subsurface interstitial B under the Si-terminated hexagonal MoSi2(10-11) surface, 1.4 B atoms/nm², most stable site up to 2.15 Å deep by rev-vdW-DF2 -> height h of B above the top atoms of the bare surface -1.09 angstrom, shortest d(B–Si) 1.97 angstrom, atoms-in-molecules (AIM) charge of boron -1.68 e
interstitially dissolved B in the subsurface region of TiSi(210) terminated by Si and Ti, axes b < c < a, 1.0 B atoms/nm², most stable site up to 2.15 Å deep by rev-vdW-DF2 (remark: run without spin, though it may be magnetic; a host atom moved far off its site) -> height h of B above the top atoms of the bare surface -1.27 angstrom, shortest d(B–Si) 2.04 angstrom, shortest d(B–Ti) 2.31 angstrom, atoms-in-molecules (AIM) charge of boron -1.61 e